Calculated properties

When the reaction Si-C + HF → Si-F + H-C of one molecule with one Si-C bond in a-SiCN:H (39 at.% H, Si₃₆N₂₂C₂₈H₅₄) (one representative site, d(Si–C) = 1.89 Å, attacked Si bound to 3 N + 1 C, leaving C to 2 H + 2 Si, ∠Si–C–X = 107°, 110°, 115°) is calculated with r²SCAN on r²SCAN+rVV10 geometries (remark: not checked against measurements; the glass is a bond-switching model), the initial-state energy (molecule next to the bond) referenced to the free gas and the bare glass is -0.26 eV.